Calculated properties

- PbMg<sub>5</sub>Se<sub>6</sub> in No. 12: LDA electron effective mass 0.33 m_e
- K<sub>2</sub>RbPS<sub>4</sub> in No. 121: r²SCAN electron effective mass 0.82 m_e
- Na<sub>3</sub>HCl<sub>2</sub> in No. 164: LDA electron effective mass 0.39 m_e
- CdHgZnTe<sub>3</sub> in No. 44: PBEsol (remark: doubtful: the gap is so narrow that the bands may be inverted) electron effective mass 0.02 m_e
- CaHgIn<sub>2</sub>F<sub>10</sub> in No. 2: LDA electron effective mass 0.54 m_e
- GaB3N3P in R3m: HSE12s electron effective mass 0.43 m_e
- K<sub>3</sub>Ag<sub>2</sub>AuF<sub>6</sub> in No. 12: r²SCAN electron effective mass 1.15 m_e
- SrTiNb<sub>2</sub>O<sub>8</sub> in No. 12: HSE12s electron effective mass 1.19 m_e
- BePb<sub>2</sub>Zn<sub>2</sub>Te<sub>5</sub> in No. 160: r²SCAN (remark: doubtful: the gap is so narrow that the bands may be inverted) electron effective mass 0.51 m_e
- AlIn<sub>3</sub>O<sub>4</sub> in No. 38: PBEsol+D3(BJ)-ATM electron effective mass 0.20 m_e
- NaLi<sub>5</sub>Br<sub>2</sub>I<sub>4</sub> in No. 65: AM05 electron effective mass 0.31 m_e
- AuAlS<sub>2</sub> in No. 49: r²SCAN+D3(BJ) electron effective mass 0.35 m_e
- MgGa<sub>2</sub>O<sub>3</sub>Se in No. 1: PBEsol electron effective mass 0.24 m_e
- In<sub>4</sub>GaAlP<sub>6</sub> in No. 156: r²SCAN electron effective mass 0.14 m_e
- ScPdAs in No. 216: v2-sregTM electron effective mass 0.87 m_e
- Be<sub>3</sub>CdZn<sub>2</sub>Se<sub>6</sub> in No. 156: PBEsol electron effective mass 0.17 m_e
- Rb<sub>2</sub>SeCl<sub>4</sub>IBr in No. 107: r²SCAN+D4 electron effective mass 0.46 m_e
- Mg<sub>2</sub>Zn<sub>3</sub>S<sub>2</sub>Te<sub>3</sub> in No. 160: PBEsol electron effective mass 0.17 m_e
- MgCdHgZnTe<sub>4</sub> in No. 6: LDA electron effective mass 0.05 m_e
- MgSnS3 in R-3: rVV10 electron effective mass 0.13 m_e
- CsIrS2 in R3m: PBEsol electron effective mass 0.48 m_e
- Fr2AgGaF6 in Fm-3m: HSE03 electron effective mass 0.43 m_e
- CuHg<sub>2</sub>AlSeS<sub>3</sub> in No. 8: HSE06 electron effective mass 0.14 m_e
- Cd<sub>8</sub>S<sub>6</sub>TeSe in No. 6: r²SCAN+D3(BJ)-ATM electron effective mass 0.14 m_e
- BeCd<sub>2</sub>S<sub>2</sub>Se in No. 119: EV93 electron effective mass 0.22 m_e
- Nb3ReS8 in R3m: rVV10 electron effective mass 1.39 m_e
- CaTa<sub>2</sub>O<sub>6</sub> (calcium metatantalate) in No. 123: LDA (remark: doubtful) electron effective mass 0.40 m_e
- Cu2ZnBr4 in P-42m: GFN1-xTB (tight binding) electron effective mass 0.53 m_e
- Lu2Si2O7 in Fd-3m: r²SCAN electron effective mass 1.22 m_e
- Pb<sub>3</sub>ZnS<sub>4</sub> in No. 123: optB88-vdW electron effective mass 0.41 m_e
- GaAl4P5 in Imm2: r²SCAN+D4 (remark: doubtful) electron effective mass 0.33 m_e
- AcAg2BS4 in I222: PBEsol electron effective mass 0.57 m_e